LiLaSn3Te5 (space group R3m, #160) | DFT-r2SCAN | calculated band gap 0.66 eV
Li3Mg2ZnAs3 (space group Imm2, #44) | DFT-r2SCAN | calculated band gap 1.65 eV
PaNbO5 (space group Pbcm, #57) | DFT-r2SCAN | calculated band gap 2.97 eV
Se8S (space group C2, #5) | DFT-HSE06 | calculated band gap 2.02 eV
LiZr2Ir2CuSn2 (space group R3m, #160) | DFT-HSE06 | calculated band gap 1.01 eV
SmNiB4 (space group Pbam, #55) | DFT-r2SCAN (remark: 4f levels left out) | calculated band gap 0.00 eV
NiAlO2 (space group C2/m) | DFT-r2SCAN | calculated band gap 0.33 eV
Sc2GeN (space group P63/mmc, #194) | DFT-r2SCAN | calculated band gap 0.00 eV
AgBiO2 (space group P21/m, #11) | DD-RSH-CAM with spin-orbit coupling | calculated band gap 2.95 eV
MgBeTe2 (space group I-42d) | DFT-HSE06 | calculated band gap 2.86 eV
TlGa2I3 (space group P21/m) | r2SCAN+rVV10 | calculated band gap 1.97 eV
ZnGe5As2 (space group P-4m2, #115) | DFT-HSE06 | calculated band gap 0.07 eV
AgScTe2 (space group C2/m, #12) | DFT-HSE06 | calculated band gap 0.99 eV
γ-bismuth pyrostannate | DFT-r2SCAN | calculated band gap 3.14 eV [expt.: Bi2Sn2O7 (phase not stated): optical gap 2.75 eV (Tauc plot, hydrothermal powder, UV-vis diffuse reflectance)]
VCr2MnAl (space group R3m) | DFT-HSE06 | calculated band gap 0.48 eV
Al2SiS (space group I-42d) | DFT-HSE06 | calculated band gap 1.75 eV
AgAuSb2Te2 (space group Cc) | DFT-HSE06 | calculated band gap 0.64 eV
ZnCoSe2 (space group P-4m2, #115) | DFT-HSE06 | calculated band gap 3.11 eV
Ra2BaNb2O8 (space group C2/c, #15) | DFT-HSE06 | calculated band gap 5.83 eV
Ba12PdAu6 (space group R-3, #148) | DFT-r2SCAN | calculated band gap 0.00 eV
Mg2AuAlO4 (space group P2/m, #10) | DFT-HSE06 | calculated band gap 2.17 eV
ZnBeS2 (space group R3m, #160) | DFT-HSE06 | calculated band gap 3.89 eV
Zr8Ta3SbO26 (space group Pnc2, #30) | DFT-HSE06 | calculated band gap 4.32 eV
iridium diphosphide (space group C2/c, #15) | DFT-r2SCAN | calculated band gap 0.64 eV [expt.: IrP2 (P21/c): optical gap 1.1 eV (298 K)]
trisodium phosphide (space group Fm-3m, #225) | r2SCANh | calculated band gap 1.73 eV
Sb4B3N3Te3 (space group P3) | DFT-HSE06 (remark: without spin-orbit coupling) | calculated band gap 0.33 eV
TbOCl (space group P4/nmm) | DFT-HSE06 (remark: 4f levels left out) | calculated band gap 6.42 eV
HgBeSe2 (space group I-42d, #122) | DFT-HSE06 | calculated band gap 1.89 eV
Li3SrC16(BO3) (space group P-6m2, #187) | DFT-r2SCAN | calculated band gap 0.00 eV
La3AlCrS7 (space group P63, #173) | DFT-HSE06 | calculated band gap 1.70 eV
NaLiPdH6 (space group F-43m, #216) | DFT-HSE06 | calculated band gap 3.48 eV
La3Cu4ScO8 (space group P63/mmc, #194) | DFT-HSE06 | calculated band gap 3.58 eV